Al5CoNi2Ru2 (space group P4/mmm, #123), Ru-site Mo, on 1 of 8 sublattice sites by GAM (remark: doubtful: it includes the strain energy of another functional's geometry) → energy of substitution 1.7 eV
Sc2ZrGaN (space group P4/mmm), neutral Zr interstitial, 30-atom cell, from the pure elements by DFT (PBEsol) → defect formation enthalpy ΔHf 4.1 eV
BiNi6Sn7 (space group Pm, #6), Sn-site Ga (site 5 of 7), on 1 of 14 sublattice sites by r2SCAN meta-GGA → energy of substitution 0.0 eV
CdHg2S3 (space group C2) by BEEF-vdW → calculated largest energy gap near the Fermi level 1.360 eV, calculated gap between the highest occupied and lowest unoccupied levels 1.360 eV
AlMg3Sr4 (space group P4/mmm, #123), neutral Mg vacancy defect (14-fold site), 32-atom supercell by AM05 → electronic density of states near the Fermi level (within about 0.4 eV) 0.786 states/eV per atom
Hf2NiSi2 (space group P4/mbm), (100) surface, 6.1 Å film by HISS → ionization potential 4.0 eV
V6RuPd (space group Pm-3), neutral Ru-on-V antisite, 32-atom cell, from the pure elements by r2SCAN+SOC (remark: doubtful: it includes the strain energy of another functional's geometry) → defect formation enthalpy ΔHf 0.0 eV
Ga2LaSc(110) surface (space group Fm-3m, #225), film thickness 5.0 Å by DFT-LDA → electronic density of states near the Fermi level (within about 0.2 eV) 1.403 states/eV per atom
calcium hafnium sulfide(100) surface (space group Pnma, #62), film thickness 7.0 Å by DFT (PBEsol) → ionization potential 5.9 eV
antiferroelectric sodium cyanide(001) surface, film thickness 4.9 Å by HSE06 hybrid DFT → calculated E_gap 6.4 eV
Ba3CuIn (space group C2/m, #12) by HSEsol → calculated E_gap 0.0 eV
Mg2Pd4Sn3, slab model of the (001) surface, ~9 Å thick ({0001} of the parent hexagonal lattice), outermost Sn replaced by Pb by DFT-LDA → electronic density of states near the Fermi level (within about 0.2 eV) 0.411 states/eV per atom
AgBr6Na2Sb (space group R3, #146), neutral Br vacancy defect (site 1 of 2), 40-atom cell, chemical potentials of the pure elements by HSE06 hybrid DFT (remark: doubtful: it includes the strain energy of another functional's geometry) → defect formation enthalpy ΔHf 2.3 eV
Nb2S3Se5W2 (space group Pm, #6), Se-site P (site 1 of 5), on 1 of 10 sublattice sites by rVV10 → electronic density of states near the Fermi level (within about 0.4 eV) 0.492 states/eV per atom
SeSiU(100) surface (space group I4/mmm, #139), film thickness 7.7 Å by DFT (PBEsol) → magnetic moment 0.6 μB per atom
Ba2InPt4Sn (space group P-3m1, #164) by SevenNet-0 (machine-learned potential) (remark: without LO-TO splitting) → ω_max(Γ) 149 1/cm
As8AuCa4Mg2Pd5 (space group Amm2, #38), two solute atoms near each other by HSE06 hybrid DFT → electronic density of states near the Fermi level (within about 0.4 eV) 0.299 states/eV per atom
Al5AsPSb3 (space group Imm2, #44) by r2SCAN+D3(BJ) → mh* (harmonic average over directions) 0.250 m0
Hf3Rh2PdAl3 (space group P-62m), (10-10) surface, 6.2 Å film by BEEF-vdW → electronic density of states near the Fermi level (within about 0.2 eV) 1.001 states/eV per atom
CoFe5Hf4Mn2 (space group C2/m, #12) by MACE-MPA-0 (machine-learned potential) → shear modulus (VRH average) 66.03 GPa, Young's modulus (Voigt–Reuss–Hill average) 174.2 GPa, frequency of the highest optical mode at Γ in the computed cell 295.1 1/cm, enthalpy of mixing ΔH_mix from the R-3m end members Hf2MnCo3 and Hf2MnFe3 3.811 meV per atom, Poisson's ratio (Hill) 0.319, longitudinal wave velocity of the polycrystalline aggregate 4.685 km s⁻¹
MgV2O2F6 (space group C2), neutral F interstitial, 33-atom cell, from the pure elements by r2SCAN meta-GGA → defect formation enthalpy ΔHf -2.6 eV
Cu2Sb-type manganese aluminum germanide, Ge-site Au, on 1 of 8 sublattice sites by PBEsol+DMFT → largest lasting magnetic moment of any d shell in the paramagnetic regime 1.996 μ_B, max. instantaneous d moment 2.606 μ_B
CoNiZnGe (space group F-43m) by DFT (PBEsol) → electronic density of states near the Fermi level (within about 0.4 eV) 0.641 states/eV per atom, spin polarization around the Fermi energy -14.28 %, largest atomic spin magnetic moment 0.534 μ_B
K2Li2ZrTe4 (space group C2), Y substituting for Zr, 1 in 4 by HSE06 hybrid DFT (remark: doubtful) → net spin magnetization integrated over the cell 0.500 μ_B, largest atomic spin magnetic moment 0.099 μ_B